First-principles data

We ran DFT (r2SCAN) on an O atom (bonded to 1 In, 1 Ga and 2 Zn; 3.27 Å from the defect) at interstitial H (charge -1; as H on metal; nearest metals In at 1.9 Å, In at 1.9 Å, Ga at 2.8 Å, Ga at 2.8 Å and Zn at 3.2 Å) in glassy InGaZnO4 (remark: such values missed their lab check; a learned potential made the glass; usually not the lowest form at this charge; includes a lasting rearrangement of the glass) and found that its NQCC C_Q for ¹⁷O is 4.57 MHz and its electric field gradient asymmetry parameter is 0.23.